First-principles data

AlAg2Cu5 (C2/m), at the lattice parameters of AlNi2Cu5 by DFT (r2SCAN) -> average DOS within approximately ±0.2 eV of the Fermi level 0.269 states/eV per atom